the gas-phase dissociative electron attachment e⁻ + AlMe2(NH2) → AlMe(NH2)⁻ + CH3 by B2GP-PLYP-D3(BJ)//ωB97X-D3(BJ) (remark: not checked against measurements) => thermochemical threshold energy at 0 K 2.65 eV
organosilicate glass (SiCOH) with one methyl group to each Si (modelled as Si22C22O33H66), reaction Si-O + H2 → Si-H + H-O of one molecule with one Si-O bond, at one 1.64 Å bond picked for a low transition state, with the attacked Si bonded to 2 O and 2 C, and the leaving O to 2 Si at an angle of 137° to the bond by r²SCAN on r²SCAN+rVV10 geometries (remark: not checked against measurements; the glass is a bond-switching model) => energy of the molecule beside the bond before it reacts (relative to the free gas and the empty glass) 0.08 eV
splitting of surface-bound NO into adsorbed nitrogen and oxygen atoms on Ru(0001) by rev-vdW-DF2 => N-O distance in the transition state (breaking bond) 1.62 Å, magnitude of the transition state's imaginary frequency (rigid slab) 527 cm-1, net Bader charge on the adsorbate in the transition state -1.14 e, zero-point correction to the forward barrier -0.06 eV
clean (2×1)-reconstructed Si$_{0.75}$Ge$_{0.25}$(001) under −1.0% epitaxial strain, matched to Si, reaction SiH3CH3(g) → SiH2CH3* + H* (dissociative adsorption; SiH2CH3 goes to the Ge atom and H to the Si atom) at the two atoms of one dimer (bare Si and bare Ge), slab model with a 2.36 nm² lateral cell by transition-state theory on rev-vdW-DF2//r²SCAN+rVV10 (remark: r2SCAN+rVV10 missed its lab check on barriers; one random arrangement of the alloy) => log10 of the rate constant of crossing the barrier in s⁻¹ (from the adsorbed state, 800 °C) 10.0, log10 of the rate constant of crossing the barrier in s⁻¹ (from the adsorbed state, 1000 °C) 10.4
H$_{3}$PO$_{4}$-aided reaction of Si(NH$_{2}$)(OH)$_{2}$-NHSiH$_{3}$ (SiN cluster model) with liquid water to break the Si-N bond, microsolvated by 3 extra waters, 1 mol/L etchant, associative route by ωB97M-V/C-PCM//B3LYP-D4 (remark: this method missed its lab check) => Gibbs energy of the third intermediate relative to the separated reactants (adduct, 25 °C) -12.7 kJ/mol, Gibbs energy of the fourth transition state relative to the separated reactants (Si-N breaks, 25 °C) 1.4 kJ/mol, Gibbs energy of the product complex relative to the separated reactants (25 °C) -47.9 kJ/mol
neutral He atom interacting with a neutral Mn atom in vacuum, lowest electronic state located, positive if the negative end points away from Mn by scalar-relativistic r²SCAN => dipole moment (3.25 Å apart) -0.31 D
HfZrO4 (Pc), La on Hf's site, polar orthorhombic phase, Hf and Zr in alternate (001) planes, charge +2, spin 3/2, about C1 symmetry, nucleus: O with 2 Zr at 2.09 to 2.12 Å, 1 O at 2.25 Å and 1 La at 2.43 Å, 4.38 Å from the atom with the most spin by r²SCAN on HSE06 geometries (remark: a lower, rearranged state exists; the defect's images may have set the spin's place) => quadrupole coupling eQVzz/h of ¹⁷O -6.56 MHz, net spin on the atom (in its Voronoi cell) 0.413 electrons
the aqueous cleavage of the Si-Si bond of SiF-Si under the dimer of a nine-atom cage cut from Si(100) and capped with H (a cluster model of silicon) by HF, 3 further explicit waters, etchant at 1 mol/L, associative path by LC-ωPBE-D3(BJ)/SMD//B3LYP-D4 (remark: this method missed its lab check) => Gibbs energy of the reactant complex relative to the separated reactants (25 °C) 31.6 kJ/mol, Gibbs energy of the first transition state relative to the separated reactants (Si-F forms and H transfer, 25 °C) 57.7 kJ/mol, Gibbs energy of the intermediate relative to the separated reactants (adduct, 25 °C) 54.9 kJ/mol, Gibbs energy of the second transition state relative to the separated reactants (Si-Si breaks and H transfer, 25 °C) 100.4 kJ/mol, Gibbs energy of the product complex relative to the separated reactants (25 °C) -58.0 kJ/mol